First-principles data

Q: What does r2SCAN give for Ca2 Ni1 O6 Rh1 in P2_1/c?
A: The E_form is -1.87 eV per atom.

Q: What does r2SCAN+rVV10 give for TaSI3 in P2/c?
A: The E_form is -0.60 eV per atom.

Task: estimate the r2SCAN result for Br1 Li3 S3 Te1 in R3m.
Answer: E_form -1.00 eV per atom

Q: What does r2SCAN give for Ba2TaReO6 in Fm-3m?
A: The E_form is -2.77 eV per atom.

Experiment gives C1 Si1 (3C, F-43m) a formation enthalpy of -62.7 kJ/mol, or -0.325 eV/atom (298 K).
Task: estimate the PBE result for C1 Si1 in Cmc2_1.
Answer: E_form -0.16 eV per atom

Q: What does PBEsol give for C1 Sn3 Ti2 Zr3 in P6_3/mcm?
A: The E_form is -0.75 eV per atom.

Task: estimate the r2SCAN result for BaCu2Se2 in Pnma (no spin).
Answer: E_form -1.05 eV per atom

Task: estimate the r2SCAN result for BaPbWO5 in C2/m.
Answer: E_form -2.40 eV per atom

Experimentally, MnSO4 (Cmcm) has a formation enthalpy of -1065.3 kJ/mol (298 K).
Q: What does r2SCAN+U give for MnSO4 in I41/amd?
A: The E_form is -1.80 eV per atom.

Task: estimate the r2SCAN+U result for CoMnF5 in C2/c.
Answer: E_form -2.51 eV per atom

Task: estimate the r2SCAN result for Mn2Co in I4/mmm.
Answer: E_form -0.23 eV per atom

Q: What does PBE give for Fe1 K3 S4 in Fmm2?
A: The E_form is -0.78 eV per atom.